Simulation summary

formula & space group & method & result \\
\hline
In$_3$AgSr$_6$ & P2$_1$/m & DFT (r2SCAN) & mean Bader charge (Sr) 1.19 e; mean Bader charge (Ag) -1.94 e; mean Bader charge (In) -1.74 e \\
VCrO$_3$ & P1 & r2SCAN+U & mean Bader charge (Cr) 1.86 e; mean Bader charge (V) 1.95 e; mean Bader charge (O) -1.27 e \\
cubic antiperovskite Ca$_3$PN & - & DFT (r2SCAN) & mean Bader charge (Ca) 1.40 e; mean Bader charge (P) -2.15 e; mean Bader charge (N) -2.05 e \\
ScAg$_2$TlF$_6$ & R-3 & DFT (r2SCAN) & mean Bader charge (Tl) 0.90 e; mean Bader charge (Ag) 0.78 e; mean Bader charge (Sc) 2.24 e; mean Bader charge (F) -0.78 e \\
Ta$_2$SeS$_2$ & P2$_1$/m & DFT (r2SCAN) & mean Bader charge (Ta) 1.55 e; mean Bader charge (Se) -1.03 e; mean Bader charge (S) -1.03 e \\
Cr$_2$NiAg$_2$S$_6$ & C2/m & DFT (r2SCAN) & mean Bader charge (Ag) 0.41 e; mean Bader charge (Ni) 0.78 e; mean Bader charge (Cr) 1.40 e; mean Bader charge (S) -0.74 e \\
C$_{17}$H$_{15}$ClCuN$_2$O$_2$ & P-1 & r2SCAN+rVV10 & mean Bader charge (N) -1.32 e; mean Bader charge (H) 0.08 e; mean Bader charge (Cu) 1.17 e; mean Bader charge (C) 0.20 e; mean Bader charge (O) -1.19 e; mean Bader charge (Cl) -0.76 e \\
Pt$_4$PdCo$_4$ & I4/mmm & DFT (r2SCAN) & mean Bader charge (Co) 0.42 e; mean Bader charge (Pd) -0.03 e; mean Bader charge (Pt) -0.42 e \\
Fe$_2$RbS$_3$ & Cmcm & DFT (r2SCAN) & mean Bader charge (Rb) 0.86 e; mean Bader charge (Fe) 1.00 e; mean Bader charge (S) -0.95 e \\
Fe$_3$Na$_5$F$_{14}$ & P2$_1$/c & r2SCAN+U & mean Bader charge (Na) 0.92 e; mean Bader charge (Fe) 2.14 e; mean Bader charge (F) -0.79 e \\
GaZnNi$_2$ & P4/mmm & DFT (r2SCAN) & mean Bader charge (Ni) -0.29 e; mean Bader charge (Zn) 0.28 e; mean Bader charge (Ga) 0.30 e \\
Sr$_3$Tl$_2$O$_6$ & Pbam & DFT (r2SCAN) & mean Bader charge (Tl) 1.43 e; mean Bader charge (Sr) 1.59 e; mean Bader charge (O) -1.27 e \\
Mo$_2$Ta$_5$Ti$_5$ & C2/m & DFT (r2SCAN) & mean Bader charge (Ti) 0.99 e; mean Bader charge (Ta) -0.42 e; mean Bader charge (Mo) -1.43 e \\
Pd$_3$La$_4$Te$_8$ & P-4m2 & r2SCAN+rVV10 & mean Bader charge (La) 1.65 e; mean Bader charge (Pd) -0.46 e; mean Bader charge (Te) -0.65 e \\
Nb6FeRh & I4/mmm & DFT (r2SCAN) & mean Bader charge (Nb) 0.33 e; mean Bader charge (Fe) -0.53 e; mean Bader charge (Rh) -1.47 e \\
CaSrSi & P4/nmm & DFT (r2SCAN) & mean Bader charge (Sr) 1.32 e; mean Bader charge (Ca) 1.27 e; mean Bader charge (Si) -2.59 e \\
RhMg$_2$Sc & Cmcm & DFT (r2SCAN) & mean Bader charge (Sc) 1.41 e; mean Bader charge (Mg) 1.20 e; mean Bader charge (Rh) -3.82 e \\
PtCoLiS$_4$ & Imma & DFT (r2SCAN) & mean Bader charge (Li) 0.88 e; mean Bader charge (Co) 0.84 e; mean Bader charge (Pt) 0.54 e; mean Bader charge (S) -0.56 e \\
MnB$_2$S$_4$O$_{16}$ & P2$_1$/c & r2SCAN+U & mean Bader charge (Mn) 1.70 e; mean Bader charge (B) 2.46 e; mean Bader charge (S) 4.09 e; mean Bader charge (O) -1.44 e \\
La4Bi2N & I4/mmm & r2SCAN+rVV10 & mean Bader charge (La) 1.34 e; mean Bader charge (Bi) -1.78 e; mean Bader charge (N) -1.82 e \\
La$_6$SbSe$_3$S$_2$ & C2/m & r2SCAN+rVV10 & mean Bader charge (La) 1.55 e; mean Bader charge (Sb) -1.67 e; mean Bader charge (Se) -1.48 e; mean Bader charge (S) -1.60 e \\
Er1 N3 O9 & P2$_1$/c & r2SCAN+rVV10 & mean Bader charge (Er) 2.30 e; mean Bader charge (N) 0.90 e; mean Bader charge (O) -0.56 e \\
Zn$_8$Au$_3$ & C2/m & DFT (r2SCAN) & mean Bader charge (Au) -0.90 e; mean Bader charge (Zn) 0.34 e \\
PuAc$_3$Rb$_3$O$_8$ & R-3m & r2SCAN+U & mean Bader charge (Rb) 0.82 e; mean Bader charge (Ac) 2.19 e; mean Bader charge (Pu) 2.36 e; mean Bader charge (O) -1.43 e \\